With HSE06 on r2SCAN geometries, we obtain for a Zn atom (bonded to 4 O; 3.89 Å from the defect) at an O vacancy (charge 0; the missing O was bonded to 3 Ga; nearest metals Ga at 1.5 Å, Ga at 1.5 Å, Ga at 2.4 Å, Ga at 2.9 Å and Ga at 3.3 Å) in a-Ga-Zn-O (cation ratio Ga:Zn = 5:1) (remark: such values missed their lab check; a learned potential made the glass) a zinc-67 quadrupolar coupling C_Q of 17.2 MHz. With r2SCAN-D4//ωB97X-D3(BJ), we obtain for the gas-phase dissociative electron attachment e⁻ + MnCp(CO)2(OH2) → MnCp(CO)2⁻ + H2O (remark: not checked against measurements; the double hybrid and the other functionals disagree) a thermochemical onset at 0 K of -0.90 eV. With r2SCAN on HSE06 geometries, we obtain for Bi on Sn's site in rutile SnO2 [P42/mnm] (charge 0, spin 1/2, about D2h symmetry, nucleus: Sn with 6 O at 2.05 to 2.08 Å, 3.25 Å from the atom with the most spin, mean of 2 alike) a net unpaired spin inside the atomic Voronoi polyhedron of 0.003 electrons. Calculations on a single W adatom on Ru(0001) with a quarter monolayer of O with r2SCAN+rVV10 (remark: the adatom is metastable, as it's lower once it enters or rearranges the surface; the slab's magnetism may be an artefact; the added element's arrangement is assumed) yield a shortest adatom–O bond length at the global-minimum site of 1.81 Å, a height above the topmost atom of the clean surface at the most stable adsorption site of 0.89 Å, a q_Bader at the most stable adsorption site of 2.17 e and an adatom local spin magnetic moment, magnitude, by Hirshfeld analysis at the energetically most favorable site of 0.00 μB. Calculations on the Cl dopant at the O site of amorphous In-Ga-O with cation ratio In:Ga = 1:1 (site-averaged value) with DD-PBE0 (remark: a learned potential made the glass; not checked against measurements; some of its traps are shallow in r2SCAN, and may ionise in a larger cell) yield an E_CBM - E(+/-) of -0.43 eV. Calculations on one N2 molecule in amorphous-phase Ga2O3 (most favorable site in one cell, center to nearest glass atom 2.36 Å before insertion, shortest contact after insertion 2.37 Å for N–O) with PBE0-D3(BJ) on r2SCAN+rVV10 geometries (remark: not checked against measurements; a learned potential made the glass) yield a solution energy E_sol (gas-phase reference, negative = bound) of 0.89 eV. Calculations on the etch reaction HfF4(s) + 2 iPrOH(g) → HfF2(OiPr)2(g) + 2 HF(g) of crystalline HfF4 [C2/c] with RPBE//r2SCAN+rVV10 (remark: only r2SCAN+rVV10 has a lab check's verdict) yield an overall reaction energy, normalised to the number of atoms removed of 1.42 eV. With B2GP-PLYP-D3(BJ)//ωB97X-D3(BJ), we obtain for the gas-phase dissociative electron attachment e⁻ + Nb(O)HEt2 → Nb(O)HEt + C2H5⁻ (remark: not checked against measurements) a thermochemical onset at 0 K of 3.20 eV. Calculations on a polar Pca2_1 ZrO2(001) slab between the (111) faces of two platinum electrodes shorted together (monodomain ferroelectric 8 cation layers thick, fcc Pt strained to be commensurate with it, sharp interfaces, zero of polarization at cubic fluorite) with RPBE on r2SCAN+rVV10 geometries (remark: the same calculation in HSE06 missed its lab check; the electrode is strained by up to 5.3%; an electrode reconstructed) yield a Φ_p (P pointing toward the interface) of 1.30 eV. With TASK on r2SCAN+rVV10 geometries, we obtain for (001)-oriented polar orthorhombic ZrO2 (space group Pca2_1) between short-circuited titanium-terminated TiN(111) electrodes (8 cation planes thick, rock-salt TiN strained to fit the film, abrupt single-domain model, polarization counted from cubic fluorite, with 1 O removed for each outermost cation at its top interface, polarized away from the top interface) (remark: the same calculation in HSE06 missed its lab check; a band edge is near the Fermi level in r2SCAN+rVV10, so carriers may spill into the film; electrons in the film probably pin an interface's barrier) a φ_Bn at the interface where P points from the electrode into the film of 1.37 eV, an electron Schottky barrier height with polarization pointing toward the interface of 0.27 eV, a Φ_p (P pointing away from the interface) of 3.78 eV and a Φ_p (P pointing toward the interface) of 4.88 eV. Calculations on Si_{Hf}–V_{O} in HfSiO4 [I4_1/amd] (defect charge of +2) with r2SCAN yield a Bader charge of one Si atom 3.1 Å from the defect center of 3.17 e, a Bader charge of one O atom 3.4 Å from the defect center of -1.48 e, an average net Bader charge of 2 oxygen atoms at a distance of 3.6 Å from the defect centre of -1.47 e, a Bader charge of one Si atom 3.8 Å from the defect center of 3.18 e, an average net Bader charge of 2 oxygen atoms at a distance of 3.9 Å from the defect centre of -1.48 e and a Bader charge on a single O atom at 4.9 Å from the defect centre, the lower of 2 distinct values there of -1.61 e. With transition-state theory on rev-vdW-DF2//r2SCAN+rVV10, we obtain for the reaction AsH2C(CH3)3(g) + Cl* → AsHC(CH3)3* + HCl(g) (exchange with a surface group; the molecule's H atom bonds to the surface group's Cl atom, and the rest of the molecule stays on the surface) at a surface Ga atom on otherwise clean GaAs(001) c(4x4)α (adjacent As capped with H, central dimer of the block, 1.28 nm² supercell) (remark: not checked against measurements; the barrier may be largely the molecule's release from another site) a log10 of the rate constant in s⁻¹ from the adsorbed state at 400 °C of 2.5, a log10 of the rate constant in s⁻¹ from the adsorbed state at 550 °C of 4.4 and a log10 of the rate constant in s⁻¹ from the adsorbed state at 700 °C of 5.8. Calculations on an O atom (bonded to 3 In; 3.62 Å from the defect) at interstitial H (charge +1; as a hydroxyl; nearest metals In at 2.5 Å, In at 2.6 Å, In at 2.6 Å, In at 3.0 Å and In at 3.4 Å) in amorphous In2O3 with r2SCAN (remark: such values missed their lab check; a learned potential made the glass) yield a nuclear quadrupole coupling constant C_Q of ¹⁷O of 4.86 MHz and a quadrupolar asymmetry of 0.78. With HSE06 ΔSCF on r2SCAN geometries, we obtain for the nearest metal to an H on metal at an O vacancy holding one H (charge +1) in amorphous In-Ga-Zn oxide (In:Ga:Zn = 5:1:3) (remark: not checked against measurements; a learned potential made the glass) a 1-sigma scatter of the Ga 2p core-electron binding energy shift (ΔCEBE) across 5 sites where the atom concerned is gallium of 0.26 eV. With LC-ωPBE-D3(BJ)/SMD//B3LYP-D4, we obtain for Al–P bond oxidation in AlCl2(H2O)-PH2 (AlP cluster model) by aqueous Br2 (3 more waters included explicitly, 1 mol dm⁻³ etchant, oxidation proceeds stepwise) (remark: this method missed its lab check; includes the metal's uptake of water; the metal may hold too few waters) a free energy of the pre-reaction complex with respect to the isolated reactants at 25 °C of -6.0 kJ mol⁻¹, a Gibbs energy of the intermediate relative to the separated reactants (with the bond whole and no new group other than water on the metal after the oxidant has split, 25 °C) of -257.4 kJ/mol, a Gibbs free energy change ΔG on going from the separated reactants to the second TS (Al–P scission) at 25 °C of -244.3 kJ mol⁻¹ and a free energy of the product complex with respect to the isolated reactants at 25 °C of -268.5 kJ mol⁻¹. With ωB97M-V/SMD//B3LYP-D4, we obtain for HCl-mediated Al–N bond scission in the AlN model cluster Al(OH)2(H2O)-NH2 in water (route starting with metal binding of the new group, in 1 M pre-associated etchant with 3 extra explicit solvent waters) (remark: this method missed its lab check; the change with temperature is unreliable; the metal has fewer neighbors than in many solids, so may react far more easily than its film; the metal may hold too few waters; ωB97M-V's barriers on metals are below measured ones) a Gibbs energy of activation at 80 °C taken as the largest increase from the reactants or any preceding minimum of 42.9 kJ mol⁻¹ and a log10 of the reaction rate per bond in 1/s from the Eyring equation at 80 °C with the preassociated etchant complex at 1 M of 6.5. With r2SCAN + transition-state theory with a kT/h prefactor, we obtain for a Si dangling bond (backed by three Si, a model of the Pb1 centre) near the interface of interface between Si4O5N2 and Si(001) (1.0 Å into the Si from interface 2, total charge 0, reaction: Si-F → bare Si + F in a nearby bond) (remark: one path at one site in one model; the bonds that change differ from those named; may include a change elsewhere in the stack; not checked against measurements) a log10 of the forward rate in s⁻¹ at 125 °C of -17.6 and a log10 of the forward rate in s⁻¹ at 400 °C of -4.9. With LDA on r2SCAN+rVV10 geometries, we obtain for (001)-oriented polar orthorhombic Hf0.5Zr0.5O2 (space group Pca2_1) between short-circuited titanium-terminated TiN(111) electrodes (8 cation planes thick, ordered alloy, rock-salt TiN strained to fit the film, single domain, polarization counted from cubic fluorite, with Ge in place of all the outermost cations at its top interface, at the bottom electrode) (remark: the same calculation in r2SCAN+rVV10 missed its lab check; an interface reacted; includes any change in the interface's bonding) a change in electron Schottky barrier height on polarization reversal (P away from minus toward the electrode) of 0.48 eV. Calculations on a surface Co atom (bonded to 9 Co, and to 2 N of the adsorbate; level with the adsorbate-free surface's top heavy atom) beside intact adsorbed N2O on bare Co(0001) surface (1.19 nm⁻² coverage) with PBEsol ΔSCF on r2SCAN+rVV10 geometries (remark: at best metastable, as a reacted form is lower; about the mean of a spin-split line) yield a Co 2p3/2 binding energy shift relative to the substrate peak of -0.14 eV. Calculations on ZrO2 [Pca2_1] (polar orthorhombic, axes b < c < a, uniaxial tension along [001], other stresses relaxed) with RPBE yield a true stress in tension at 1% strain of 3.02 GPa, a true stress in tension at 2.5% strain of 7.43 GPa, a true stress in tension at 3.8% strain of 10.8 GPa and a true stress in tension at 4.4% strain of 12.1 GPa. Calculations on an O atom (bonded to 2 In, 1 Ga and 1 Zn; 2.37 Å from the defect) at interstitial H (charge +1; as a hydroxyl; nearest metals In at 2.6 Å, In at 2.7 Å, In at 2.7 Å, Zn at 2.9 Å and Ga at 2.9 Å) in amorphous oxide with a metal composition of In:Ga:Zn = 5:1:6 with r2SCAN (remark: such values missed their lab check; a learned potential made the glass; includes a lasting rearrangement of the glass) yield a nuclear quadrupole coupling constant C_Q of ¹⁷O of 3.85 MHz and a quadrupolar asymmetry of 0.85. With rev-vdW-DF2, we obtain for the reaction W((CH3)3CN)2(N(CH3)2)2(g) + 2 AlH3(N(CH3)3)(g) → W(s) + 2 AlH3(g) + 6 CH3NCH2(g) + 3 C2H6(g) (remark: this method missed its lab check, putting depositions too far uphill) a ΔE_rxn (electronic) of 8.23 eV, a Δ_rG at 200 °C, p_i = 1 bar for every gas of 1.27 eV, a Δ_rG at 300 °C, p_i = 1 bar for every gas of -0.01 eV and a Δ_rG at 400 °C, p_i = 1 bar for every gas of -1.28 eV. Calculations on rutile GeO2 (P42/mnm) doped with Sn on 4.17% of the Ge sites (1.5×10²¹ cm⁻³) (neutral dopants on a regular lattice, r2SCAN cell of the dopant-free crystal, SOC off) with r2SCAN (remark: the same calculation in HSE06 missed its lab check) yield a calculated bandgap shift upon doping, measured between the host-like band edges of 0.099 eV. Calculations on H_{i}–H_{i} in hexagonal La2O3 (defect charge of 0) with r2SCAN yield an average net Bader charge of 6 oxygen atoms at a distance of 2.5 Å from the defect centre of -1.36 e, an average net Bader charge of 6 lanthanum atoms at a distance of 2.8 Å from the defect centre of 2.09 e, an average net Bader charge of 2 oxygen atoms at a distance of 3.1 Å from the defect centre of -1.44 e and an average net Bader charge of 2 lanthanum atoms at a distance of 4.8 Å from the defect centre of 2.08 e.